HISS predicts that a near-interface oxygen vacancy in the Al₂O₃/As-terminated In₀.₅Ga₀.₅As(001) stack (1.8 Å into the amorphous Al2O3 from interface 1, the upper As-terminated (001) face of In0.5Ga0.5As against Al2O3, total charge +2, reaction: H in the O vacancy + H on a nearby anion → the vacancy + H2) (remark: one path at one site in one model; the H2 is bound to the site; not checked against measurements) has an activation energy for the reverse reaction, Ea,r of 0.38 eV.